Calculated properties

1. sinoite (Si2ON2), rhodium substituting for silicon: r2SCAN with HSE06 band edges trap level E_t − E_v (2−/3−) 5.12 eV, trap depth E_c − E_t (2−/3−) 1.48 eV